r²SCAN+rVV10 run on periodic bulk crystal of ZnCl2 [Pna21], etch reaction ZnCl2(s) + 2 N2H4(g) → ZnCl2(N2H4)2(g) finished: overall ΔE per removed atom = -0.55 eV
RPBE//r²SCAN+rVV10 run on GaF3(01-12) (5-fold-coordinated site), reaction Ga* + 3 F* + Zn(C2H5)2(g) → Ga vacancy + GaF2(C2H5)(g) + ZnF(C2H5)(g) at a top Ga atom (originally bonded to 5 F), 2.01 nm² surface cell (remark: r2SCAN+rVV10 missed its lab check on which materials etch) finished: overall ΔE per removed atom = 1.55 eV
HSE06-D3(BJ)//r²SCAN+rVV10 run on (01-12) InF3, reaction In* + 3 F* + 2 SiBr4(g) → In vacancy + InFBr2(g) + 2 SiFBr3(g) at a top In atom (originally bonded to 6 F), 1.17 nm² surface cell (remark: r2SCAN+rVV10 missed its lab check on which materials etch) finished: overall ΔE per removed atom = 2.15 eV
rev-vdW-DF2//r²SCAN+rVV10 run on (010) YF3, reaction Y* + 3 F* + 2 HNMe2(g) → Y vacancy + YF(NMe2)2(g) + 2 HF(g) at a top Y atom (originally bonded to 8 F), 1.66 nm² surface cell (remark: r2SCAN+rVV10 missed its lab check on which materials etch) finished: overall ΔE per removed atom = 8.35 eV
r²SCAN+rVV10 run on periodic bulk crystal of LaF3 [P-3c1], etch reaction LaF3(s) + 2 THF(g) → LaF3(THF)2(g) finished: overall ΔE per removed atom = 2.67 eV
RPBE//r²SCAN+rVV10 run on (111) SrF2, reaction Sr* + 2 F* + SiH4(g) → Sr vacancy + SrHF(g) + SiH3F(g) at a top Sr atom (originally bonded to 7 F), 1.29 nm² surface cell (remark: r2SCAN+rVV10 missed its lab check on which materials etch) finished: overall ΔE per removed atom = 6.22 eV
HSE06-D3(BJ)//r²SCAN+rVV10 run on periodic bulk crystal of HfF4 [C2/c], etch reaction HfF4(s) + 4 CH4(g) → Hf(CH3)4(g) + 4 HF(g) (remark: only r2SCAN+rVV10 has a lab check's verdict) finished: overall ΔE per removed atom = 11.73 eV
HSE06-D3(BJ)//r²SCAN+rVV10 run on periodic bulk crystal of ZnO [P63mc], etch reaction ZnO(s) + 2 HCl(g) + 2 NH3(g) → ZnCl2(NH3)2(g) + H2O(g) (remark: only r2SCAN+rVV10 has a lab check's verdict) finished: overall ΔE per removed atom = -1.78 eV
ωB97M-V//r²SCAN+rVV10 run on (-111) face of β-ZrF4, reaction Zr* + 4 F* + NH3(g) → Zr vacancy + ZrF4(NH3)(g) at a top Zr atom (originally bonded to 6 F), 1.80 nm² surface cell (remark: not checked against measurements) finished: overall ΔE per removed atom = 1.69 eV
rev-vdW-DF2//r²SCAN+rVV10 run on amorphous HfO2 surface with an F coverage of 6.7 nm⁻², reaction Hf* + 4 F* + 3 Hhfac(g) → Hf vacancy + HfF(hfac)3(g) + 3 HF(g) at a top Hf atom (originally bonded to 5 F and 1 O), 1.19 nm² surface cell (remark: r2SCAN+rVV10 missed its lab check on which materials etch; one patch of a glass that a learned potential made; the surface is metastable, as it has a lower form) finished: overall ΔE per removed atom = 3.15 eV
r²SCAN+rVV10 run on NiCl2(10-14) with a single extra NiCl2 formula unit, reaction Ni* + 2 Cl* + PEt3(g) → NiCl2(PEt3)(g) at the added Ni atom (originally bonded to 4 Cl), 1.44 nm² surface cell (remark: not checked against measurements; a structure isn't fully relaxed; another spin state is close in energy) finished: overall ΔE per removed atom = -0.37 eV
RPBE//r²SCAN+rVV10 run on (001) SnF4, reaction Sn* + 4 F* + 4 Sn(acac)2(g) → Sn vacancy + Sn(acac)4(g) + 4 SnF(acac)(g) at a top Sn atom (originally bonded to 6 F), 1.65 nm² surface cell (remark: r2SCAN+rVV10 missed its lab check on which materials etch) finished: overall ΔE per removed atom = 1.35 eV
rev-vdW-DF2//r²SCAN+rVV10 run on ScF3(100) (6-fold coordinated site), reaction Sc* + 3 F* + 2 Sn(acac)2(g) → Sc vacancy + ScF(acac)2(g) + 2 SnF(acac)(g) at a top Sc atom (originally bonded to 6 F), 1.62 nm² surface cell (remark: r2SCAN+rVV10 missed its lab check on which materials etch; includes a rearrangement of the surface; the vacancy's form may be peculiar to r2SCAN+rVV10) finished: overall ΔE per removed atom = 2.83 eV
ωB97M-V//r²SCAN+rVV10 run on (110) CuCl, reaction Cu* + Cl* + CNCH3(g) → Cu vacancy + CuCl(CNCH3)(g) at a top Cu atom (originally bonded to 3 Cl), 1.60 nm² surface cell (remark: not checked against measurements; the whole slab distorted, so it may not be the real surface) finished: overall ΔE per removed atom = 0.94 eV
r²SCAN+rVV10 run on crystalline Rh [Fm-3m], etch reaction Rh(s) + 2 HCl(g) + 3 CO(g) → RhCl2(CO)3(g) + H2(g) finished: overall ΔE per removed atom = -1.19 eV
rev-vdW-DF2//r²SCAN+rVV10 run on surface-fluorinated β-Ga2O3(010), 11.6 F nm⁻², reaction Ga* + 3 F* + 3 Sn(acac)2(g) → Ga vacancy + Ga(acac)3(g) + 3 SnF(acac)(g) at a top Ga atom (originally bonded to 3 F and 2 O), 1.37 nm² surface cell (remark: r2SCAN+rVV10 missed its lab check on which materials etch; the surface is metastable, as it has a lower form) finished: overall ΔE per removed atom = 2.30 eV